Computed values

Formula & Case & Functional & Remark & Result \\
\hline
Sc-doped polar orthorhombic Hf$_{0.5}$Zr$_{0.5}$O$_{2}$ (Pca2₁) with Sc on 6.25% of cation sites and charge-compensating vacancies on 1.56% of O sites & ε = -1% (biaxial), (001) film, Hf$_{15}$Zr$_{15}$Sc$_{2}$O$_{63}$ SQS supercell, uniform P reversal along the tetragonal-mediated path & HSE06 on r2SCAN+rVV10 geometries & - & computed band gap (at the transition state) 5.50 eV \\
hydrogen-terminated Si(001)-2×1 surface & reaction SiH3CH3(g) + H* → SiH2CH3* + H2(g) (exchange with a surface group; the two bonds swap partners) at a surface Si atom, 2.36 nm² supercell & RPBE//r2SCAN+rVV10 & not checked against measurements & E$_{a}$ (from the adsorbed state) 2.62 eV; ΔE‡ relative to separated reactants 2.81 eV; transition-state energy relative to the adsorbed products 2.60 eV; largest energy rise from any state to any later state along the reaction coordinate, including product desorption 2.81 eV \\